Simulation summary

compound  symmetry  system  functional  remark  specific surface energy [J m⁻²]
WNi₃Zn₂  #123  (101) face, 7.7 Å film  r2SCAN+SOC  doubtful: it includes the strain energy of another functional's geometry  2.39
CoPtSi₂  #4  (001) face, 9.4 Å film  r2SCAN meta-GGA  -  1.10
AuAl  P4/nmm  (001) surface, 21.0 Å film  r2SCAN meta-GGA  -  0.97
Y₄CTe₂  #12  (001) face, 14.6 Å film  HSE06 hybrid DFT  doubtful: it includes the strain energy of another functional's geometry  0.51